compound & system & method & result & experiment \\
\hline
zinc-blende HgTe(110) & film thickness 6.9 Å & DFT (PBEsol) & EA 4.11 eV & HgTe (F-43m): electron affinity = 5.5 eV \\
hexagonal Li$_3$Sb(0001) & film thickness 12.5 Å & DFT (PBE) & nearest-neighbor distance averaged over all atoms 2.673 angstrom; geometric slab thickness excluding atomic radii 10.72 angstrom; minimum interatomic distance 2.590 angstrom & - \\